Computed values

DFT-PBEsol predicts that tetragonal Ru₂Co₂Cu₂AlGa (space group #99) has a magnetic moment per atom of 0.4 μB/atom.

DFT-r2SCAN gives trigonal MgMoF₆ (space group #163) (+1.6% (0001) biaxial strain, out-of-plane dimension fixed) a magnetic moment per atom of 0.2 μB/atom.

rev-vdW-DF2 gives rhombohedral Cr₃MnSe₈ (space group #166) (-1.5% biaxial strain parallel to (0001)) a magnetic moment per atom of 0.8 μB/atom.

DFT-PBEsol gives Mn6Pd5Ni (space group Immm) (remark: not the ground state) a magnetic moment per atom of 2.2 μB/atom.

r²SCAN+rVV10 gives orthorhombic Ti₂CrCN₂ (space group #42) (under 8 GPa) a magnetic moment per atom of 0.0 μB/atom.

v2-sregTM predicts that cubic WCo₇ (space group #225) (+2% (001) biaxial strain, out-of-plane dimension fixed) has a magnetic moment per atom of 1.0 μB/atom.

DFT (LDA) gives orthorhombic UFeSe₃ (space group #63) a magnetic moment per atom of 0.4 μB/atom.

LAK predicts that tetragonal La₂MnAlO₆ (space group #123) has a magnetic moment per atom of 0.4 μB/atom.

PBEsol+U predicts that U3O8 (space group Cmmm) (+1.5% biaxial strain in the (010) plane) has a magnetic moment per atom of 0.2 μB/atom.

DFT-PBEsol gives orthorhombic MnAl₂Ge (space group #63) (ferromagnetically ordered) a magnetic moment per atom of 0.1 μB/atom.

DFT-r2SCAN predicts that hexagonal manganese selenide (MnSe) (space group #194) (+−+− spin arrangement) (remark: doubtful: it relaxed to a cell whose proportions differ from the given one's by over 8%) has a magnetic moment per atom of 0.0 μB/atom.

DFT-PBEsol predicts that monoclinic MnReB₈ (space group #10) (same cell size and shape as MnFeB₈) has a magnetic moment per atom of 0.0 μB/atom.

r²SCAN+rVV10 predicts that orthorhombic CrSiO₃ (space group #51) (same cell size and shape as ZnSiO₃) has a magnetic moment per atom of 0.8 μB/atom.

DFT-HSE06 gives tetragonal RbCuMnTe₂ (space group #119) (uniaxial strain ε = -1.2% along [001]) a magnetic moment per atom of 1.0 μB/atom.

PBEsol+SOC predicts that cubic NbMoRuCo (space group #216) has a magnetic moment per atom of 0.1 μB/atom.

DFT-r2SCAN predicts that tetragonal RuCoSi (space group #129) (-1.5% biaxial strain parallel to (001)) has a magnetic moment per atom of 0.6 μB/atom.

DFT-r2SCAN predicts that tetragonal Fe₇Al (space group #139) (+1.2% biaxial strain parallel to (001)) has a magnetic moment per atom of 2.2 μB/atom.

DFT-PBEsol predicts that ZrCo5Al2 (space group R-3m) (on the lattice of VCo5Al2) (remark: doubtful) has a magnetic moment per atom of 0.5 μB/atom.

mBEEF predicts that tetragonal Ca₃Fe₂O₅I₂ (space group #139) has a magnetic moment per atom of 0.8 μB/atom.

HSE12s predicts that rhombohedral MnIr₂Sn₄ (space group #166) (remark: not the ground state; doubtful: it relaxed to a cell whose proportions differ from the given one's by over 8%) has a magnetic moment per atom of 0.6 μB/atom.

DFT-HSE06 predicts that monoclinic La₂Co₂SiGeP₂ (space group #11) (ferromagnetically ordered) has a magnetic moment per atom of 0.4 μB/atom.

rev-vdW-DF2 gives triclinic FeGe₂F₆ (space group #2) a magnetic moment per atom of 0.4 μB/atom.

DFT-HSE06 predicts that orthorhombic CoAl₂SeO₈ (space group #65) has a magnetic moment per atom of 0.1 μB/atom.

DFT-PBEsol predicts that tetragonal Rh₄CoAl₅ (space group #123) has a magnetic moment per atom of 0.0 μB/atom.

DFT-r2SCAN gives rhombohedral GdOH (space group #166) a magnetic moment per atom of 2.3 μB/atom.

HISS gives Ni3FePt4 (space group P4/mmm) a magnetic moment per atom of 1.1 μB/atom.

DFT-PBEsol predicts that hexagonal FeCoSi (space group #194) has a magnetic moment per atom of 0.7 μB/atom.

OFR2 gives WNi7 (space group Fm-3m) (remark: doubtful) a magnetic moment per atom of 0.2 μB/atom.

DFT-PBEsol gives MgRuCo2C (space group P4/mmm) (+1.5% biaxial strain in the (001) plane) a magnetic moment per atom of 0.4 μB/atom.

DFT (LDA) predicts that cubic CuCr₄AlSe₈ (space group #216) (uniaxial strain ε = +2% along [110]) has a magnetic moment per atom of 0.9 μB/atom.

DFT-PBEsol gives Mo3Co3Ni2 (space group Pmm2) (on the lattice of Mo3Co3Pt2) a magnetic moment per atom of 0.5 μB/atom.

DFT-r2SCAN gives monoclinic LaMoO₄ (space group #15) a magnetic moment per atom of 0.2 μB/atom.